First-principles data

When the Ru_{Hf} defect in monoclinic HfO2 in P21/c, No. 14 (charge +2, spin 1, about C1 symmetry, nucleus: O with 1 Ru at 1.85 Å and 2 Hf at 2.25 to 2.26 Å, 1.85 Å from the atom with the most spin) is calculated with r2SCAN on HSE06 geometries (remark: in a test radical the isotropic part was over 25% off the all-electron value), the ¹⁷O A_iso is -13.4 MHz and the electron–nuclear dipolar coupling constant T for ¹⁷O (A∥ = A_iso + 2T) is -10.8 MHz.
When the (C_{O} + H_{i}) complex in sapphire (Al2O3) (charge 0, spin 1/2, about C1 symmetry, nucleus: O with 4 Al at 1.86 to 1.99 Å, 2.81 Å from the atom with the most spin) is calculated with DD-PBE0 on HSE06 geometries, the ¹⁷O A_iso is -17.2 MHz, the electron–nuclear dipolar coupling constant T for ¹⁷O (A∥ = A_iso + 2T) is -5.53 MHz, the eQV_zz/h at the ¹⁷O nucleus is 2.41 MHz and the spin-up minus spin-down electron count in the atom's Voronoi cell is 0.032 electrons.
When Co on Zn's site in wurtzite ZnO in P63mc (charge +1, spin 2, about Cs symmetry, nucleus: O with 1 Co at 1.89 Å and 3 Zn at 2.02 to 2.03 Å, 1.89 Å from the atom with the most spin, mean of 3 alike) is calculated with DFT-HSE06, the ¹⁷O A_iso is -14.8 MHz, the electron–nuclear dipolar coupling constant T for ¹⁷O (A∥ = A_iso + 2T) is -3.71 MHz, the spin-up minus spin-down electron count in the atom's Voronoi cell is 0.187 electrons, the integrated s spin density inside the atomic PAW sphere is 0.008 electrons and the site-projected net spin of p character (PAW sphere) is 0.157 electrons.
When the (Ge_{Si} + P_{Si}) complex in α-quartz SiO2 (charge 0, spin 1/2, about C1 symmetry, nucleus: O with 1 Si at 1.60 Å and 1 Ge at 1.78 Å, 1.78 Å from the atom with the most spin, the higher in isotropic coupling's size of 2 such) is calculated with r2SCAN on HSE06 geometries (remark: this charge is never the stable one; in a test radical the isotropic part was over 25% off the all-electron value), the ¹⁷O A_iso is -79.5 MHz and the electron–nuclear dipolar coupling constant T for ¹⁷O (A∥ = A_iso + 2T) is -5.71 MHz.
When the Al_{Hf} defect in ordered Hf0.5Zr0.5O2 in Pc, No. 7 (polar orthorhombic phase, Hf and Zr in alternate (001) planes, charge +1, spin 1, about C1 symmetry, nucleus: O with 2 Hf at 2.09 to 2.19 Å, 1 Zr at 2.23 Å and 1 O at 2.26 Å, 4.97 Å from the atom with the most spin) is calculated with PBEsol on HSE06 geometries (remark: a lower, rearranged state exists), the ¹⁷O A_iso is -18.9 MHz, the electron–nuclear dipolar coupling constant T for ¹⁷O (A∥ = A_iso + 2T) is -26.0 MHz, the eQV_zz/h at the ¹⁷O nucleus is -4.08 MHz and the spin-up minus spin-down electron count in the atom's Voronoi cell is 0.333 electrons.
We ran DD-PBE0 on HSE06 geometries on Fe on Ti's site in anatase TiO2 in I41/amd (charge -2, spin 2, about D2d symmetry, nucleus: O with 2 Ti at 1.87 to 1.88 Å and 1 Fe at 2.11 Å, 2.11 Å from the atom with the most spin, mean of 2 alike) and found that its ¹⁷O A_iso is -10.2 MHz, its electron–nuclear dipolar coupling constant T for ¹⁷O (A∥ = A_iso + 2T) is -2.09 MHz, its eQV_zz/h at the ¹⁷O nucleus is 1.23 MHz and its spin-up minus spin-down electron count in the atom's Voronoi cell is 0.072 electrons.
We ran r2SCAN on HSE06 geometries on the N_{O} defect in monoclinic ZrO2 (charge 0, spin 1/2, on the O site with 3 Zr at a mean 2.09 Å, about C1 symmetry, nucleus: O with 4 Zr at 2.16 to 2.27 Å, 2.99 Å from the atom with the most spin, mean of 2 alike) (remark: this charge is never the stable one; in a test radical the isotropic part was over 25% off the all-electron value) and found that its ¹⁷O A_iso is -5.09 MHz and its electron–nuclear dipolar coupling constant T for ¹⁷O (A∥ = A_iso + 2T) is -2.56 MHz.
When the O_{i} defect in hexagonal La2O3 (charge +1, spin 1/2, about Ci symmetry, nucleus: O with 4 La at 2.38 to 2.41 Å and 1 O at 2.60 Å, 2.6 Å from the atom with the most spin, mean of 2 alike) is calculated with PBEsol on HSE06 geometries (remark: this charge is never the stable one), the ¹⁷O A_iso is -3.65 MHz, the electron–nuclear dipolar coupling constant T for ¹⁷O (A∥ = A_iso + 2T) is -8.09 MHz, the eQV_zz/h at the ¹⁷O nucleus is -0.74 MHz and the spin-up minus spin-down electron count in the atom's Voronoi cell is 0.053 electrons.
When the (B_{Si} + O_{N}) complex in beta-Si3N4 (charge -1, spin 1/2, on the N site with 3 Si at a mean 1.74 Å, about C1 symmetry, nucleus: O with 2 Si at 1.63 to 1.64 Å, part of the defect, 2.71 Å from the atom with the most spin) is calculated with DFT-HSE06 (remark: this charge is never the stable one), the ¹⁷O A_iso is -7.46 MHz, the electron–nuclear dipolar coupling constant T for ¹⁷O (A∥ = A_iso + 2T) is -0.52 MHz, the eQV_zz/h at the ¹⁷O nucleus is -5.33 MHz, the asymmetry parameter η is 0.17, the spin-up minus spin-down electron count in the atom's Voronoi cell is 0.007 electrons and the integrated s spin density inside the atomic PAW sphere is 0.001 electrons.
We ran DFT-HSE06 on the (Mg_{In} + V_{In}) complex in bixbyite In2O3 (charge -1, spin 1/2, on the In site with 6 O at a mean 2.18 Å and the In site with 6 O at a mean 2.19 Å, about C1 symmetry, nucleus: O with 1 O at 1.31 Å and 2 In at 2.42 to 2.49 Å, 1.31 Å from the atom with the most spin) and found that its ¹⁷O A_iso is -46.3 MHz, its electron–nuclear dipolar coupling constant T for ¹⁷O (A∥ = A_iso + 2T) is -78.4 MHz, its eQV_zz/h at the ¹⁷O nucleus is -13.9 MHz, its asymmetry parameter η is 0.86, its spin-up minus spin-down electron count in the atom's Voronoi cell is 0.445 electrons and its integrated s spin density inside the atomic PAW sphere is 0.008 electrons.
We ran r2SCAN on HSE06 geometries on the Ag_{Ga} defect in InGaZnO4 in P2/m, No. 10 (Ga and Zn ordered in rows, charge -1, spin 1/2, about Cs symmetry, nucleus: O with 1 Ga at 1.90 Å, 2 Zn at 2.02 Å and 1 Ag at 2.15 Å, 2.15 Å from the atom with the most spin) (remark: in a test radical the isotropic part was over 25% off the all-electron value) and found that its ¹⁷O A_iso is -57.8 MHz and its electron–nuclear dipolar coupling constant T for ¹⁷O (A∥ = A_iso + 2T) is -28.5 MHz.
When the (N_{O} + N_{O}) complex in monoclinic Ga2O3 (charge -1, spin 1/2, on the O site with 3 Ga at a mean 1.87 Å and the O site with 3 Ga at a mean 1.87 Å, about C2h symmetry, nucleus: O with 3 Ga at 1.86 to 1.94 Å, 3.07 Å from the atom with the most spin, mean of 4 alike) is calculated with PBEsol on HSE06 geometries (remark: this charge is never the stable one), the ¹⁷O A_iso is -2.13 MHz, the electron–nuclear dipolar coupling constant T for ¹⁷O (A∥ = A_iso + 2T) is -1.29 MHz, the eQV_zz/h at the ¹⁷O nucleus is 5.18 MHz and the spin-up minus spin-down electron count in the atom's Voronoi cell is 0.007 electrons.